First-principles data

DFT-PBEsol predicts that the (112̄0) surface of CoPd [No. 187] (slab thickness = 9.3 Å) has a vacuum work function of 4.60 eV.
DFT-PBEsol gives Cd₂AsCl [No. 160] (remark: without LO-TO splitting) a highest optical phonon frequency at Γ of 221 1/cm.
DFT-PBE predicts that BaPd₂PAs [No. 123] (remark: doubtful: it includes the strain energy of another functional's geometry) has a heat of formation of -0.75 eV per atom.
DFT-PBEsol gives ordered Mg₀.₂₅Cd₀.₂₅Zn₀.₅O [No. 156] (remark: without LO-TO splitting) a highest optical phonon frequency at Γ of 584 1/cm.
r2SCAN+D3(BJ) gives TaSnS₄ [No. 164] a lattice parameter a of 3.518 angstrom and a c-axis length of 11.82 angstrom.
DFT-PBE predicts that ordered Hf₀.₂₅Zr₀.₅Ti₀.₂₅Si [No. 6] has an average distance between Hf and its 7 nearest neighbours of 2.750 angstrom.
DFT-PBEsol predicts that the (110) surface of Heusler TiCo₂Sn (slab thickness = 6.4 Å) has a surface energy per unit area of 1.83 J/m2.
DFT (LDA) gives the (010) surface of CaZrS3 [Pnma] (3.7 Å film) a CBM depth below vacuum of 4.35 eV.